Simulation summary

[r2SCAN+rVV10] one Ca atom on free-standing graphene with a six-atom hole (one ring) whose 6 rim atoms are replaced by N, where it lands: Bader charge on the Ca atom = 1.70 e, shortest Ca–N interatomic distance = 2.79 Å
[r²SCAN] extra Ca atom in FSG dielectric (SiOF) (7% F), charge state +2, averaged over cells (remark: the glass is a bond-switching model): Bader charge of Ca at the highest-energy point of the migration path = 1.74 e, total spin moment at the transition state (TS) of the hop = 0 μB, nearest-neighbor distance of Ca at the transition state of migration = 2.23 Å, strain energy of the amorphous host at the migration saddle point = 1.59 eV
[r²SCAN] fluorite CaF2, point defect H_i, charge -1, atom: Ca with 8 F at 2.25 to 2.37 Å, 4.7 Å from the defect: ground-state Bader charge of Ca = 1.68 e
[r²SCAN] cubic Al [Fm-3m, no. 225], cleavage through a sheet of Ca on Al sites in the (111) plane, Ca at the cleaved surface after relaxation, Ca areal density 3.63 nm⁻², i.e. 1 per 4 in-plane primitive cells, uncharged cell, interlayer spacing 2.30 Å at the cut: Bader charge on Ca = 1.27 e, d_min(Ca-Al) = 3.076 Å, Ca height above the topmost host atom = 1.23 Å
[r2SCAN+rVV10] one Ca atom on a free-standing 1H-MoS2 sheet with a MoS3 vacancy complex cut from the top side, three S neighbours of the missing Mo being absent, at its adsorption site for approach from above: Bader charge on the Ca atom = 1.43 e, local magnetic moment on the Ca atom from Hirshfeld partitioning = 0.00 μB, total spin magnetic moment = 0 μB, shortest Ca–S interatomic distance = 2.55 Å, shortest Ca–Mo interatomic distance = 3.09 Å
[r²SCAN] hexagonal ZnO [P63mc, no. 186], Ca on Zn's site at the I1 stacking fault on (0001), defect charge of 0: QTAIM charge of Ca in the site adjacent to the fault plane = 1.54 e, distance between calcium and its closest atom, for Ca on the site nearest the fault plane = 2.184 Å, QTAIM charge of Ca at a site remote from the fault = 1.54 e, dNN(Ca) far from the fault = 2.183 Å, relaxation volume at a bulk-like site far from the fault plane = 8.7 Å³
[r²SCAN] interstitial calcium impurity in amorphous hydrogenated carbon (a-C:H, 36% H), net charge +2, mean of per-cell minimum-energy sites (remark: the glass is a bond-switching model): Bader charge on the Ca atom = 1.51 e, total spin magnetic moment = 0 μB
[r²SCAN] Ir [Fm-3m], Ca on Ir's site at the coherent twin boundary on (111): QTAIM charge of Ca in the site adjacent to the fault plane = 1.20 e, distance between calcium and its closest atom, for Ca on the site nearest the fault plane = 2.774 Å, QTAIM charge of Ca at a site remote from the fault = 1.20 e, dNN(Ca) far from the fault = 2.762 Å, relaxation volume at a bulk-like site far from the fault plane = 5.8 Å³
[r²SCAN] an extra Ca atom in amorphous Ta2O5, charge +2, mean over cells (remark: a learned potential made the glass): Bader charge of Ca at the start of migration = 1.66 e, net spin moment at the start of migration = 0 μB, NN distance of Ca (initial state, IS, of the migration path) = 2.30 Å, strain energy of the glass in the initial state of migration = 1.52 eV
[r²SCAN] hexagonal Ru [P63/mmc, no. 194], Ca on Ru's site at the coherent twin boundary on (10-12): Bader charge of Ca on the tighter site in the fault plane = 1.07 e, dNN(Ca), tighter site in the fault plane = 2.614 Å, QTAIM charge of Ca at a site remote from the fault = 1.14 e, dNN(Ca) far from the fault = 2.74 Å, relaxation volume at a bulk-like site far from the fault plane = 7.9 Å³
[r2SCAN+rVV10] one Ca atom on free-standing monolayer 1H-WS2 with a vacancy of one W and three of its S neighbours (cut from the upper face), where it lands from above: Bader charge on the Ca atom = 1.42 e, local magnetic moment on the Ca atom from Hirshfeld partitioning = 0.00 μB, total spin magnetic moment = 0 μB, shortest Ca–S interatomic distance = 2.55 Å, shortest Ca–W interatomic distance = 3.10 Å
[r2SCAN+rVV10] one Ca atom on a free-standing pristine PtSe2 monolayer with the octahedral 1T structure, adsorbed state, relaxed: Bader charge on the Ca atom = 1.46 e, local magnetic moment on the Ca atom from Hirshfeld partitioning = 0.00 μB, total spin magnetic moment = 0 μB, shortest Ca–Se interatomic distance = 2.72 Å, shortest Ca–Pt interatomic distance = 2.83 Å
[r²SCAN] single interstitial Ca atom in a-SiO2, net charge 0, mean of per-cell minimum-energy sites (remark: a learned potential made the glass): Bader charge on the Ca atom = 1.61 e, total spin magnetic moment = 0 μB
[r2SCAN+rVV10] single Ca adatom on freestanding single-layer h-BN with an N-centred tetravacancy (central N and its three neighbours removed), adsorbed state, relaxed: Bader charge on the Ca atom = 1.63 e, local magnetic moment on the Ca atom from Hirshfeld partitioning = 0.04 μB, total spin magnetic moment = 4 μB, shortest Ca–N interatomic distance = 2.51 Å, shortest Ca–B interatomic distance = 2.85 Å
[r²SCAN] interstitial Ca atom in amorphous hydrogenated silicon carbonitride, a-SiCN:H, containing 39 at.% H, charge state 0, averaged over cells (remark: the glass is a bond-switching model): Bader charge of Ca at the highest-energy point of the migration path = 1.53 e, total spin moment at the transition state (TS) of the hop = 0 μB, nearest-neighbor distance of Ca at the transition state of migration = 2.02 Å, strain energy of the amorphous host at the migration saddle point = 5.54 eV
[r2SCAN (VASP)] cubic GaSb [F-43m, no. 216], Ca on Ga's site at the antiphase boundary on (110), defect charge of -1 (remark: at some site the defect moved away as it relaxed): QTAIM charge of Ca in the site adjacent to the fault plane = 1.3 e, minimum Ca–Ga separation for the site nearest the fault plane = 2.809 Å, off-center displacement of Ca at the site closest to the fault plane = 2.03 Å, QTAIM charge of Ca at a site remote from the fault = 1.4 e, shortest Ca–Sb bond length far from the fault = 2.947 Å, off-center displacement of Ca far from the fault = 0.17 Å
[r²SCAN] single interstitial Ca atom in a-Si4O5N2, net charge +2, mean of per-cell minimum-energy sites (remark: a learned potential made the glass): Bader charge on the Ca atom = 1.68 e, total spin magnetic moment = 0 μB